Simulation summary

compound & space group & system & theory & average electron effective mass (G0W0) [mₑ] \\
\hline
YPSe4 & P-1 & - & G0W0 from r2SCAN, with spin-orbit coupling where it matters, averaged at 300 K, over all directions & 0.80 \\
Na4CdP2 & Cc & start: r²SCAN, carriers: electrons & G0W0 from r2SCAN, with spin-orbit coupling where it matters, averaged at 300 K, over all directions & 0.14 \\